Simulation summary

formula  space group  method  energy of formation [eV per atom]
HfPd14Cu  P4/mmm  r2SCAN  -0.25
Fr₃LiPb₄  Cmcm  r2SCAN  -0.36
KNaFeO₃  C2/c  r²SCAN+U  -1.65
KTl₂RhCl₆  P2₁/c  r²SCAN+rVV10  -1.32
BiCuCr₂O₈  I4̄m2  r²SCAN+U  -1.45
Sc₄MgC₂Sb  P6̄m2  r2SCAN  -0.65
Mn₂CoRhAs₂  Pm  r2SCAN  -0.40
Zr2ZnC  R-3m  r2SCAN  -0.64
K₅IrO₆  C2/m  r2SCAN  -1.35
CaZnGe  Pnma  r2SCAN  -0.59
FrTl2IF2  P21/m  r²SCAN+rVV10  -1.81
SrAu3Si  P4/nmm  r2SCAN  -0.61
Ag5ZnAl6  Cmmm  r2SCAN  0.04
TbCoSn  Pnma  r2SCAN  -0.51
Ca₂PtIn  P4/mmm  r2SCAN  -0.74
IrTe₇Cl₇  P1̄  r²SCAN+rVV10  -0.58
VPd3  Pmmn  r2SCAN  -0.28
FrFeS₂  C2/c  r²SCAN+rVV10  -1.06
La₂OCl₃  C2/m  r²SCAN+rVV10  -3.05
Ca₂Ni₃GaSi₄  P4̄m2  r2SCAN  -0.58
RaAuO2  C2/m  r2SCAN  -1.53
La₃CBi  Cmmm  r²SCAN+rVV10  -0.66
Gd₄RuCd  F4̄3m  r2SCAN  -0.29
Co₃Pt₅  Cmmm  r2SCAN  -0.13